First-principles data

Crystal  System  Functional  Remark  Result
Ge:Si (Fd-3m, 3.12 at.% substitutional, N_Si = 1.4×10²¹ cm⁻³)  periodic dopants in charge state q = 0, undoped lattice parameters from r2SCAN, w/o SOC, CB edge taken as Ec(L)  HSE06 on r2SCAN geometries  not checked against measurements  shift of the valence band edge on doping (aligned at the host's cores) -0.020 eV; spectral weight kept by the valence band edge 100 %; share of the valence band edge on Si 1.9 %; shift of the conduction band edge on doping (aligned at the host's cores) 0.007 eV; spectral weight kept by the conduction band edge 99 %; share of the conduction band edge on Si 2.6 %
heavily doped Si (Fd-3m) with Ga substituting for 0.781% of the host atoms (3.9×10²⁰ cm⁻³)  periodically repeated neutral dopants, lattice constants fixed at the undoped r2SCAN values, no SOC  TASK on r2SCAN geometries  not checked against measurements  shift of the valence band edge on doping (aligned at the host's cores) 0.090 eV; spectral weight kept by the valence band edge 94 %; share of the valence band edge on Ga 3.9 %; shift of the conduction band edge on doping (aligned at the host's cores) 0.032 eV; spectral weight kept by the conduction band edge 99 %; share of the conduction band edge on Ga 0.6 %